Computed values

Within RPBE, ZrPdAl2(010) (Cmcm, #63) is found to have an adsorption energy of CO by RPBE of -1.23 eV.
Within RPBE, the (210) surface of GdIrGe (Pnma) (slab: large) is found to have an adsorption energy of CO by RPBE of -1.762 eV.
The (001) surface of ErB2C2 (P4/mbm) was studied in RPBE, where its adsorption energy of CO by RPBE equals -1.94 eV.
Within RPBE, CoTi4Se8(20-1) (C2/m, #12) is found to have an adsorption energy of CO by RPBE of -1.26 eV.